* densified amorphous SiO2, reaction Si-O + H2O → Si-OH + H-O of one molecule with one Si-O bond, mean over 3 typical bonds: r2SCAN+rVV10 (remark: this method missed its lab check on reaction energies; the glass is a bond-switching model; at some sites the attacked bond doesn't fully break) reaction energy ΔE referenced to the isolated molecule and the bare glass, negative if favorable 0.83 eV
* theta-Al2O3 (C2/m), H migration by the interstitial mechanism, path: the lowest for long-range travel along one line, charge -1: DFT-r2SCAN (remark: not checked against measurements) activation energy for migration 1.33 eV, volume of migration, defined as +∂E_m/∂p 0.6 Å3, rate of change of the diffusion barrier with equibiaxial tensile strain in the (001) plane -26 meV/%, strain coefficient of the migration energy under uniaxial tension along [100] 99 meV/%
* Ir(111) with a terrace O density of 1.0 per nm², etch step *IrO2 + *O → IrO3(g) (the Ir is an adatom, and takes O from the terrace), 1.02 nm² cell: r2SCAN+rVV10 (remark: not checked against measurements) surface reaction energy before product desorption 0.97 eV
* bare Cu(100), ordered monolayer of the carboxylic acid C13H26O2 (R-COOH → RCOO* + ½ H2, R = dodecyl), 3.94 molecules per nm², 1 per cell: r2SCAN+rVV10 on rev-vdW-DF2 geometries (remark: not checked against measurements) average reaction energy per adsorbate (uncoated surface and gas as reference, negative = favourable) -2.19 eV, bare-substrate work function 4.66 eV